Calculated properties

TbTiGe [P4/nmm] by DFT-r2SCAN → Bader partial charge averaged over Tb sites 1.36 e, Bader partial charge averaged over Ti sites 0.78 e, Bader partial charge averaged over Ge sites -2.15 e